Simulation summary

| formula | space group | system | method | remark | result |
|---|---|---|---|---|---|
| Br6 Cs2 Mn1 | Fm-3m | Nb on the Mn site (Nb_Mn), 1 out of 4 | B1WC | - | calculated maximum bandgap in the neighbourhood of the Fermi energy 0.582 eV; total magnetization of the cell 10 μ_B; largest atomic spin magnetic moment 3.651 μ_B |
| Ba1 Cu1 I1 O6 | P312 | S on the O site (S_O), 2.08% S-doped | PBEsol | doubtful: the cell isn't fully relaxed | calculated maximum bandgap in the neighbourhood of the Fermi energy 0.249 eV; calculated E_LUMO − E_HOMO 0.249 eV |
| GaAl2PSb2 | P1 | - | mBJ | - | calculated maximum bandgap in the neighbourhood of the Fermi energy 0.815 eV; calculated E_LUMO − E_HOMO 0.815 eV |
| Sc2CdSnO6 | R3 | neutral Sc vacancy (site 1 of 2), 40-atom cell | HISS | doubtful | calculated maximum bandgap in the neighbourhood of the Fermi energy 2.670 eV |
| Ba1 Ni1 O3 | P63mc | Nb on the Ni site (Nb_Ni), 1 out of 6 | BEEF-vdW | - | calculated maximum bandgap in the neighbourhood of the Fermi energy 0.902 eV; calculated E_LUMO − E_HOMO 0.000 eV |
| Br6 In1 Tl2 Y1 | R3 | Pb on the Tl site (Pb_Tl) (site 2 of 2), 1 out of 6 | DSH | doubtful | calculated maximum bandgap in the neighbourhood of the Fermi energy 1.958 eV |
| Cd2 Hg1 S1 Te2 | I-4m2 | neutral Cd antisite on the Te site (Cd_Te), supercell size: 30 atoms | HSE06 | - | calculated maximum bandgap in the neighbourhood of the Fermi energy 0.605 eV; calculated E_LUMO − E_HOMO 0.589 eV |
| Bi4 Se7 Si1 | P-3m1 | - | M11 | - | calculated maximum bandgap in the neighbourhood of the Fermi energy 4.822 eV; calculated E_LUMO − E_HOMO 4.822 eV |
| HfMoO4 | I41/amd | neutral Mo-on-Hf antisite, 24-atom cell | DD-RSH-CAM | - | calculated maximum bandgap in the neighbourhood of the Fermi energy 3.749 eV; calculated E_LUMO − E_HOMO 3.749 eV; total magnetization of the cell 10 μ_B; largest atomic spin magnetic moment 1.501 μ_B |
| B4 P3 Sb1 | Amm2 | neutral Sb interstitial (Sb_i), supercell size: 64 atoms | HSE06 | doubtful: a label or description may not fit the structure that was computed | calculated maximum bandgap in the neighbourhood of the Fermi energy 0.602 eV |
| Br3 Ca3 P1 | Pm-3m | - | PBEsol | - | calculated maximum bandgap in the neighbourhood of the Fermi energy 1.505 eV; calculated E_LUMO − E_HOMO 1.505 eV |
| Rb3NbSeTe3 | R3m | neutral Rb vacancy, 32-atom cell | HSE06 | - | calculated maximum bandgap in the neighbourhood of the Fermi energy 1.884 eV; calculated E_LUMO − E_HOMO 0.000 eV |
| C3 Si2 Ti1 | Cm | neutral C vacancy (V_C) (site 2 of 6), supercell size: 48 atoms | LDA | doubtful: the moment doesn't fit the electron count, so bands are partly filled on this k-mesh | calculated maximum bandgap in the neighbourhood of the Fermi energy 0.730 eV; calculated E_LUMO − E_HOMO 0.000 eV |
| PdTeO3 | P21/m | S substituting for O (3-fold site), 1 in 18 | rVV10 | - | calculated maximum bandgap in the neighbourhood of the Fermi energy 0.716 eV; calculated E_LUMO − E_HOMO 0.716 eV |
| Pb1 Se2 Zn1 | P63mc | Bi on the Pb site (Bi_Pb), 1 out of 8 | WC | - | calculated maximum bandgap in the neighbourhood of the Fermi energy 0.406 eV; calculated E_LUMO − E_HOMO 0.000 eV |
| ordered Mg0.25Zn0.75S0.625Se0.375 | P3m1 | Hg on the Zn site (Hg_Zn) (site 3 of 6), 1 out of 18 | r²SCAN+SOC | - | calculated maximum bandgap in the neighbourhood of the Fermi energy 1.857 eV; calculated E_LUMO − E_HOMO 1.857 eV |